DFT results

When K2AgYBr6 (P21/c) is calculated with r2SCAN+rVV10 shifted to the HSE06 gap, the index of refraction at 589 nm along a principal axis tilted 20° from a is 1.87, the refractive index nb at 589 nm is 1.88 and the n(589 nm) at 53° from c is 1.88.

We ran r2SCAN+rVV10 on RbCd4AsP2 (R-3m) and found that its shear modulus is 24.6 GPa, its elastic modulus (E) is 62.6 GPa, its Poisson's ratio is 0.27, its mass density is 5.47 g/cm^3, its incompressibility K is 44.0 GPa and its universal anisotropy index A^U is 0.34.